First-principles data

According to G0W0 with the Bethe-Salpeter equation (from r2SCAN), tetragonal BeB₂O₄ [I4̄2d] has a lowest zero-momentum exciton energy E_X (G0W0/BSE) of 10.16 eV and a computed exciton binding energy included in the optical gap of 1.14 eV.

According to r²SCAN, trigonal Sn₉Au₆Li [P3m1] has a magnetization M of 0.0 μB/atom.

At the r²SCAN level, orthorhombic GaAgSiO₅ [Pnnm] shows a ΔH_f of -1.7 eV atom⁻¹.

At the r²SCAN level, Mn3P2 [R32] shows a ΔH_f of -0.4 eV atom⁻¹.

According to r2SCAN+U, rhombohedral IrFe₂MnO₆ [R3] has a magnetization M of 0.4 μB/atom.

At the r²SCAN level, trigonal AlN₃O₉ [P3̄c1] shows a volume of 14 Å^3/atom.

According to PBEsol+DMFT at 600 K, paramagnetic, triclinic Nb₁₂Li₇O₂₄ [P1̄] has a DMFT mass enhancement of 1.15, a γ_DMFT per f.u. of 38.7 mJ/(mol K²), a largest instantaneous local magnetic moment along one axis from DMFT of 1.52 μ_B, a largest screened local moment along one axis from paramagnetic DMFT of 0.16 μ_B and a gap in the paramagnetic DMFT spectral function of 0.0 eV.

At the r²SCAN level, monoclinic Ga₄O₅ [C2/c] shows a ρ_calc of 5.58 g/cm^3, an energy relative to the most stable decomposition products of 66 meV per atom and a cohesive energy per atom of 4.72 eV atom⁻¹.

At the r²SCAN level, tetragonal ReK₂Cl₂F₄ [I4/mmm] shows a ρ_calc of 3.33 g/cm^3, an energy relative to the most stable decomposition products of 1 meV per atom and a cohesive energy per atom of 4.08 eV atom⁻¹.

At the HSE level, K4TiSiF12 [P-3m1] shows a computed electronic band gap of 7.0 eV.

At the r²SCAN level, the (102) surface of Mn3CuPo4 [I-42m] (no spin) shows a surface energy of 0.3 J/m^2.

According to r2SCAN+U, ZnCoO2 [Pna21] has a spin-spiral energy gain over the lowest collinear state of 0.0 meV per magnetic atom, a fraction of the spin-twist energy cost canceled by competing exchange interactions of 30 %, a spin-spiral turn angle between the closest neighbors that turn, measured from collinear alignment of 0.00 ° and a turn angle per unit length of the magnetic spiral of 0 ° per nm.

According to r²SCAN, the (100) surface of Mn3Al [I4/mmm] has an E_vac − E_F of 4.5 eV.

At the G₀W₀@r2SCAN level, triclinic Rb₂W₂O₃(O₂)₄·3H₂O [P1̄] shows a minimum direct G0W0 band gap (r2SCAN starting point) of 6.28 eV and a ΔE_g (direct minus fundamental, G0W0 from r²SCAN) of 0.01 eV.

According to r²SCAN, monoclinic Ga₂SiO₃ [P2₁] has an energy relative to the most stable decomposition products of 80 meV per atom and a cohesive energy per atom of 5.16 eV atom⁻¹.

At the r2SCAN+U level, Cu2MnFeIn2O8 [P21/m] shows a shear modulus μ of 53 GPa and a Young's modulus E of 143 GPa.

According to r2SCAN+U, tetragonal Cr₂Y₂O₇ [I4₁/a] has a computed electronic band gap of 0.4 eV.

According to r2SCAN+U, monoclinic VCuLi₂O₄ [Pc] has a ρ_calc of 3.70 g/cm^3 and an energy relative to the most stable decomposition products of 23 meV per atom.

According to r²SCAN, monoclinic IrCu₂Sr₂O₅ [C2/c] (remark: the magnetic order is undecided) has a maximum atomic magnetic moment μ_max of 0.42 μ_B, a magnetization of 0.08 T, a Fermi-level spin polarization magnitude of 100 % and a ferromagnetic stabilization energy relative to the lowest competing magnetic order of 0.0 meV per magnetic atom.

According to r²SCAN, a rhombohedral SnAlPtRhHf₂Li₂(011̄5) slab [R3m] (remark: may be polar) has a surface energy of 1.7 J/m^2.

According to r2SCAN+rVV10, monoclinic Ru₂CuOI₆ [P2/c] has a ρ_calc of 5.93 g/cm^3, an energy relative to the most stable decomposition products of 63 meV per atom, a cohesive energy per atom of 3.17 eV atom⁻¹ and a D(E_F) of 0.49 per eV per atom.

According to r²SCAN, an orthorhombic IrRhMn₂(201) slab [Cmmm] has a surface energy of 2.5 J/m^2.

According to GGA-PBEsol, cubic InLu₃C [Pm3̄m] has a magnetization M of 0.0 μB/atom.

At the HSEsol level, triclinic TiLi₃RbS₄ [P1̄] shows a volume of 21 Å^3/atom.